Calculated properties

Q: What does r2SCAN give for In2Ag3Au3Sb2 (space group P21/m) (2 + 2 superlattice)?
A: The average distance d<sub>avg</sub> from Au to the 9 nearest atoms is 2.914 angstrom and the average distance d<sub>avg</sub> from Ag to the 9 nearest atoms is 2.944 angstrom.

Task: estimate the r2SCAN result for Y2AuPb (space group P21/m).
Answer: average distance d<sub>avg</sub> from Au to the 9 nearest atoms 3.124 angstrom